a-SiO2 with a surface OH coverage of 4.1 per nm², reaction O-H* + Ta(NMe2)5 → O-Ta(NMe2)4* + HNMe2 (Ta(NMe2)5 = pentakis(dimethylamido)tantalum), surface cell area 1.45 nm²
functional: r2SCAN+rVV10
remark: one patch of a glass that a learned potential made; the slab has a lower form
transition-state Bader charge of the reacting O atom: -1.55 e
transition-state Bader charge of the reacting H atom: 0.60 e
transition-state Bader charge of the reacting Ta atom: 2.64 e
transition-state Bader charge of the reacting N atom: -1.23 e